Formula; Symmetry; System; Functional; Remark; Result
T′-La2CuO4; I4/mmm; +2% biaxial strain in the (110) plane; PBEsol; -; "density of states within about 0.2 eV of the Fermi level 0.122 states/eV per atom; energy relative to the unstrained cell 9.605 meV/atom; mean in-plane stress, positive in tension 5.352 GPa"
AgCr4NiS8; No. 216; -; r2SCAN; "doubtful; without LO-TO splitting"; top optical phonon 405 cm⁻¹
CsKH2S2; Pm; +1% biaxial strain in the (100) plane; PBEsol; -; "lowest optical phonon at the zone centre (negative if imaginary) 34.35 cm⁻¹; mean electronic relative permittivity 2.966; long-wavelength refractive index (mean over directions) 1.722"
YLuPSbO8; No. 119; -; SevenNet-0+D3(BJ) (machine-learned potential); -; "elastic constant C44 47.48 GPa; Poisson's ratio (Hill average) 0.335; longitudinal speed of sound in a polycrystal 6.098 km/s; transverse speed of sound in a polycrystal 3.036 km/s; elastic Debye temperature 429.8 K"
ordered Mg0.75Zn0.25O; No. 12; (010) in-plane biaxial strain of +1.6%, no out-of-plane cell relaxation; rigid-ion Morse (force field); -; "energy relative to the unstrained cell 5.931 meV/atom; mean in-plane stress, positive in tension 6.086 GPa"
RuNiIr; No. 107; -; SevenNet-0 (machine-learned potential); -; bulk modulus 316 GPa
Ti2Sn3S10; No. 164; at the lattice parameters of Hf2Sn3S10; HISS; -; calculated band gap 1.7 eV
Cs2GeClBr5; I4mm; -; PBEsol; -; "elastic constant C33 17.27 GPa; elastic constant C44 7.68 GPa; Poisson's ratio (Hill average) 0.264; longitudinal speed of sound in a polycrystal 2.103 km/s; transverse speed of sound in a polycrystal 1.190 km/s; elastic Debye temperature 122.8 K"
Ba2CaNbS6; No. 12; -; PBEsol; -; bulk modulus 54 GPa
ScZr2Si; No. 119; at the lattice parameters of ScZr2Al; PBEsol; without LO-TO splitting; top optical phonon 240 cm⁻¹
AgAlTe2; No. 31; ε_biax = -1.6% in the (100) plane; PBEsol; -; lowest optical phonon at the zone centre (negative if imaginary) 20.27 cm⁻¹
SnGe4Si7; No. 156; -; AM05+SOC; -; energy of formation 0.1 eV per atom
NiAs-type AlAs; P63/mmc; -; r2SCAN-L; -; "density of states within about 0.2 eV of the Fermi level 0.177 states/eV per atom; mean Fermi velocity 6.695 10⁵ m/s"
BaPd2Si; R-3m; -; PBEsol+DMFT; -; "largest lasting moment of a d shell in the paramagnet 0.013 μB; largest instantaneous moment of a d shell 0.630 μB; mass enhancement of the quasiparticles 1.008"
Ti4CSb2N; No. 164; -; PBEsol; -; resistivity at 300 K 20 μΩ cm
K3LuTa2O8; No. 164; -; HSE06+BSE; doubtful; "binding energy of the lowest direct exciton 1.462 eV; energy of the lowest bright exciton 4.517 eV; refractive index at 589 nm with excitons 1.845"